Calculations on gamma-silicon nitride (space group Fd-3m) with r2SCAN (remark: doubtful: it includes the strain energy of another functional's geometry) yield an energy relative to the P63/m phase of 169.1 meV atom⁻¹.